crystal  symmetry  method  refr. index  birefringence magnitude
PbLaO2Cl  Cmcm  r2SCAN, of the electrons alone, at long wavelengths  2.135  0.091